First-principles data

1. second intermediate in the aqueous cleavage of the Ge-H bond of GeH2(GeH3)-H (a cluster model of germanium) by NH2O⁻, 3 further explicit waters, etchant at 1 mol/L, associative path; at this point: with the bond broken and a new group on the center: ωB97M-V/SMD//B3LYP-D4 IAO charge on the central Ge atom 0.68 e, IAO-derived partial atomic charge on the H being displaced -0.59 e, Wiberg bond order of the new Ge–O bond 0.67
2. second intermediate in the aqueous cleavage of the Ge-Ge bond of Ge(GeH3)(OH)2-GeH3 (a cluster model of germanium) by F⁻, 6 further explicit waters, etchant at 1 mol/L, associative path; at this point: with the bond broken and a new group on the center: ωB97M-V/SMD//B3LYP-D4 IAO charge on the central Ge atom 1.37 e, IAO-derived partial atomic charge on the Ge being displaced -0.39 e, Wiberg bond order of the new Ge–F bond 0.59